YSc5N6 [C2/m], at 300 K
functional: r2SCAN meta-GGA
cubic forces at classical thermal displacements percent of harmonic: 10
four phonon percent of heat carrying phonons scattering: 5

SrCa₃S₄ [Cmmm], for T = 600 K
functional: r2SCAN meta-GGA
cubic forces at classical thermal displacements percent of harmonic: 25
four phonon percent of heat carrying phonons scattering: 17
tunnelling percent of conductivity: 6

CeMnAsO [P4/nmm], at 300 K
functional: r2SCAN meta-GGA
cubic forces at classical thermal displacements percent of harmonic: 17
four phonon percent of heat carrying phonons scattering: 8
tunnelling percent of conductivity: 1

In5As3Se3 [Pmm2], at 600 K
functional: r2SCAN+rVV10
cubic forces at classical thermal displacements percent of harmonic: 27
four phonon percent of heat carrying phonons scattering: 42
tunnelling percent of conductivity: 11

cobalt tellurite [Pnma], for T = 600 K
functional: r2SCAN+U
cubic forces at classical thermal displacements percent of harmonic: 21
four phonon percent of heat carrying phonons scattering: 13
tunnelling percent of conductivity: 29

Bi2Ga2Al2O9 [Pbam], at 300 K
functional: r2SCAN meta-GGA
cubic forces at classical thermal displacements percent of harmonic: 14
four phonon percent of heat carrying phonons scattering: 6
tunnelling percent of conductivity: 7

KNdS2 [R-3m], at 600 K
functional: r2SCAN+rVV10
cubic forces at classical thermal displacements percent of harmonic: 29
four phonon percent of heat carrying phonons scattering: 14
tunnelling percent of conductivity: 5

MnNbO₃ [P1̄], for T = 300 K
functional: r2SCAN+U
cubic forces at classical thermal displacements percent of harmonic: 16
four phonon percent of heat carrying phonons scattering: 7
tunnelling percent of conductivity: 5

BiRhTiO₆ [P312], for T = 300 K
functional: r2SCAN meta-GGA
cubic forces at classical thermal displacements percent of harmonic: 16
four phonon percent of heat carrying phonons scattering: 6
tunnelling percent of conductivity: 5

Ba₂AgTeO₆ [I4/m], for T = 300 K
functional: r2SCAN meta-GGA
cubic forces at classical thermal displacements percent of harmonic: 19
four phonon percent of heat carrying phonons scattering: 14
tunnelling percent of conductivity: 11

Ti₄GeSi₃ [P2₁/m], for T = 300 K
functional: r2SCAN meta-GGA
cubic forces at classical thermal displacements percent of harmonic: 13
four phonon percent of heat carrying phonons scattering: 2
tunnelling percent of conductivity: 1

Cu₂AlBS₄ [I4̄], for T = 300 K
functional: r2SCAN meta-GGA
cubic forces at classical thermal displacements percent of harmonic: 17
four phonon percent of heat carrying phonons scattering: 10
tunnelling percent of conductivity: 2

Mg₂MnAsO₆ [P1], for T = 600 K
functional: r2SCAN+U
cubic forces at classical thermal displacements percent of harmonic: 19
four phonon percent of heat carrying phonons scattering: 6
tunnelling percent of conductivity: 12

SrCa2Bi2 [P-3m1], at 300 K
functional: r2SCAN+rVV10
cubic forces at classical thermal displacements percent of harmonic: 20
four phonon percent of heat carrying phonons scattering: 7
tunnelling percent of conductivity: 2

Gd₃CdAlS₇ [P6₃], for T = 300 K
functional: r2SCAN meta-GGA
cubic forces at classical thermal displacements percent of harmonic: 18
four phonon percent of heat carrying phonons scattering: 6
tunnelling percent of conductivity: 17

Ba₂GeN₂ [Cmce], for T = 300 K
functional: r2SCAN meta-GGA
cubic forces at classical thermal displacements percent of harmonic: 23
four phonon percent of heat carrying phonons scattering: 14
tunnelling percent of conductivity: 17

Zr₃Te [I4̄], for T = 300 K
functional: r2SCAN meta-GGA
cubic forces at classical thermal displacements percent of harmonic: 15
four phonon percent of heat carrying phonons scattering: 3
tunnelling percent of conductivity: 5

GeTe₂F₁₂ [Pnnm], for T = 300 K
functional: r2SCAN+rVV10
cubic forces at classical thermal displacements percent of harmonic: 16
four phonon percent of heat carrying phonons scattering: 20
tunnelling percent of conductivity: 49

niobium dioxide [I4₁/a], for T = 600 K
functional: r2SCAN meta-GGA
cubic forces at classical thermal displacements percent of harmonic: 22
four phonon percent of heat carrying phonons scattering: 7
tunnelling percent of conductivity: 21

chalcopyrite zinc silicon nitride, for T = 600 K
functional: r2SCAN meta-GGA
cubic forces at classical thermal displacements percent of harmonic: 18
four phonon percent of heat carrying phonons scattering: 8
tunnelling percent of conductivity: 1

chalcopyrite MgSiN2 [I-42d], at 300 K
functional: r2SCAN meta-GGA
cubic forces at classical thermal displacements percent of harmonic: 12
four phonon percent of heat carrying phonons scattering: 2
tunnelling percent of conductivity: 1

Ti₃GaC₂ MAX phase, for T = 600 K
functional: r2SCAN meta-GGA
cubic forces at classical thermal displacements percent of harmonic: 17
four phonon percent of heat carrying phonons scattering: 7
tunnelling percent of conductivity: 2

Ba₃MgRu₂O₉ [P3̄m1], for T = 600 K
functional: r2SCAN meta-GGA
cubic forces at classical thermal displacements percent of harmonic: 21
four phonon percent of heat carrying phonons scattering: 9
tunnelling percent of conductivity: 14

LaAgOTe [P4/nmm], for T = 300 K
functional: r2SCAN meta-GGA
cubic forces at classical thermal displacements percent of harmonic: 18
four phonon percent of heat carrying phonons scattering: 13
tunnelling percent of conductivity: 10